First-principles data

At the ωB97X-D3(BJ) level, the transition state for the gas-phase ligand-exchange reaction RuOF₄ + SiH₂Cl₂ → RuH(O)F₃ + SiHCl₂F (singlet path) shows a length of the developing silicon–fluorine bond of 2.04 angstrom and a BO_Mayer(Si–F) of the forming bond of 0.36.